First-principles data

4H-silicon carbide, vacancy–S defect pair (VSi–SC), 4H phase, S = 1/2 center at the C h site and Si k site, net charge -1 e, local symmetry close to C1 | PBEsol on HSE06 geometries | net spin on all the C atoms: 0.90 electrons | net spin on all the S atoms: 0.02 electrons | net spin on all the Si atoms: 0.09 electrons